Simulation summary

Crystal; Symmetry; System; Method; Remark; Result; lab value
AuLaAs(11-20) slab; No. 156; 6.6 Å film; r2SCAN; -; work function φ 3.54 eV; -
GaPt2YSi(100) slab; No. 129; 4.1 Å film; PET-OMAD-S (machine-learned potential); -; surface formation energy 1.33 J m⁻²; -
WScF6; No. 225; neutral H interstitial, 32-atom cell; PBEsol; -; near-Fermi-level density of states (DOS, window half-width ≈ 0.4 eV) 0.923 states/eV per atom; -
AlB2-type magnesium diboride; -; Ni substitutional on Mg, 1 in 8; r²SCAN+rVV10; -; near-Fermi-level density of states (DOS, window half-width ≈ 0.4 eV) 0.219 states/eV per atom; -
bismuth germanate (Bi4Ge3O12); No. 220; Ti substitutional on Bi, 1 in 8; r2SCAN; doubtful; calculated largest energy gap near the Fermi level 2.549 eV; undoped Bi4Ge3O12 (eulytite, I-43d): band gap = 4.1 eV (298 K, approximate)
Ni3Ge2(0001) slab; No. 166; 18.3 Å film; r2SCAN; -; work function φ 4.74 eV; -
CuRh3Ti2; No. 164; -; PBEsol; -; "near-Fermi-level density of states (DOS, window half-width ≈ 0.4 eV) 0.431 states/eV per atom; Voigt–Reuss–Hill shear modulus 68.10 GPa; polycrystalline Young's modulus (Hill) 185.1 GPa; elastic stiffness constant C11 337.4 GPa; elastic stiffness constant C12 178.2 GPa; elastic stiffness constant C13 146.8 GPa"; -
CaSrNF(11-20) slab; No. 160; 10.8 Å film; HSE06; -; calculated bandgap energy 1.56 eV; -